Within PBE0@PBE, a nanosheet of In$_{3}$Al$_{2}$GaSe$_{4}$Te$_{2}$ (+0.75% uniaxial strain along a shortest lattice vector) is found to have a computed smallest valence-to-conduction band gap at the same k-point of 3.024 eV.